According to r²SCAN with a full core hole, an O atom (neighbours In at 2.05 Å (which has 5 O), In at 2.06 Å (5 O), In at 2.19 Å (6 O)) in amorphous InGaZnO4 (a-InGaZnO4) (defect-free, quenched sample 4, 1 eV broadening, energy scale calibrated to ZnO's measured peak) (remark: such values missed their lab check; a learned potential made the glass) has an onset energy of the oxygen K-edge NEXAFS spectrum at the 0.25 Mb level of 531.10 eV, an O K-edge XAS centroid (528–548 eV) of 538.29 eV, a photon energy of the 1st of 4 absorption maxima at the oxygen K edge of 533.3 eV, an energy of the 2nd of 4 maxima in the oxygen K-edge X-ray absorption spectrum of 537.6 eV, a position of the 3rd of 4 oxygen K-edge X-ray absorption peaks of 539.3 eV and an energy of the 4th of 4 peaks in the oxygen K-edge X-ray absorption spectrum of 544.9 eV.